DFT results

Compound; Symmetry; System; Method; Remark; Electron affinity [eV]; experiment
alpha-quartz SiO2; P3_221; (0001) slab, 10.9 Å thick; PBE; -; 4.46; SiO2 (amorphous): electron affinity = 0.9 eV (298 K)
AlBN2; P3m1; (11-20) slab, 4.3 Å thick; HSE06@PBE; -; 2.67; -
tetragonal HfO2; -; (100) slab, 5.3 Å thick; PBE+rVV10L; -; 2.08; HfO2 (phase not stated): electron affinity = 2.5 eV
HfSn2SSe5; Cm; two-dimensional crystal, 1-layer-thick film; LDA; doubtful; 5.71; -
InAlCTe; R3m; (11-20) slab, 3.6 Å thick; PBEsol; -; 4.14; -
ordered H2Cd0.5Zn0.5O2; P2/m; two-dimensional crystal, 2-layer; LDA; -; 2.19; -
Ge3Sb6Se2STe9; -; two-dimensional crystal; LDA; doubtful; 4.92; -
PdHfO3; R-3; (11-20) surface, 11.0 Å film; r2SCAN; doubtful: the cells may differ in a second way, such as a distortion that only some of them made, so their differences needn't come from the stated change; 5.30; -